Crystal; Symmetry; Method; Voigt–Reuss–Hill shear modulus [GPa]; Aggregate Young's modulus Y (VRH) [GPa]; c11 [GPa]; c12 [GPa]; c13 [GPa]; c33 [GPa]
Ta2TiNb3C6; P3m1; PET-MAD-S 1.6 (machine-learned potential); 70.39; 189.6; 303.3; 149.7; 166.4; 280.3
Bi3Ga4P; R3m, No. 160; PET-MAD-S 1.6 (machine-learned potential); 27.48; 69.09; 86.02; 29.85; 24.16; 98.82